- Ca3RuO6 (R-3), at 600 K: r²SCAN (remark: metallic, and in good metals electrons carry most of the heat; the lattice part leaves out scattering by electrons, so may be too high) κ_lat 3.3 W/m-K, lattice thermal conductivity κ_pure of isotopically pure material 3.3 W/m-K, polycrystalline lattice thermal conductivity (100 nm grain size) 2.6 W/m-K, phonon thermal diffusivity D_ph 1.2 mm²/s, volumetric heat capacity at constant volume 2.85 MJ/(m³ K), heat-capacity-weighted mean anharmonic linewidth relative to frequency (%) 4.1
- Ba₂MgF₆ (barium magnesium fluoride) (I4/mmm): r²SCAN ε_inf 2.40, ε_ion 10.1, refr. index 1.55, double refraction 0.010, reflectivity below the band gap 0.046, electronic polarizability 10.1 Å³ per formula unit